DFT results

- non-crystalline SiO₂-Al₂O₃-CaO (molar ratio 54.1:17.6:28.2): r2SCAN+rVV10 (remark: a learned potential made the glass) density 2.676 g/cm³, Young's modulus 74.9 GPa, mean coordination of the cations 4.63, mean bond length 1.935 Å, formation energy -3.16 eV/atom
- a-W₅₂Pt₄₈: DFT-r2SCAN (remark: a learned potential made the glass) density 19.49 g/cm³, mean coordination 11.8, mean bond length 2.804 Å, formation energy 0.0637 eV/atom
- non-crystalline Ta₂O₅-Bi₂O₃-TiO₂-GeO₂ (molar ratio 47.9:23.1:20.5:8.5): r2SCAN+rVV10 (remark: a learned potential made the glass) density 7.511 g/cm³, Young's modulus 81.7 GPa, mean coordination of the cations 5.67, mean bond length 2.063 Å, formation energy -2.66 eV/atom
- non-crystalline S₅₀Ge₃₆Te₁₄: r2SCAN+rVV10 (remark: a learned potential made the glass) density 3.525 g/cm³, Young's modulus 19.5 GPa, mean coordination 2.71, mean bond length 2.333 Å, formation energy -0.197 eV/atom